Calculated properties

PBEsol on HSE06 geometries gives Mg on B's site next to N on B's site in h-BN in P63/mmc (at the measured lattice, charge +2, spin 1/2, about C1 symmetry, nucleus: B with 3 N at 1.43 to 1.46 Å, 1.43 Å from the atom with the most spin) an isotropic hyperfine parameter a for ¹¹B of -8.73 MHz, a ¹¹B anisotropic hyperfine constant b (A∥ = a + 2b) of 4.32 MHz, a ¹¹B quadrupolar coupling constant CQ of 3.39 MHz and a spin-up minus spin-down electron count in the atom's Voronoi cell of 0.011 electrons.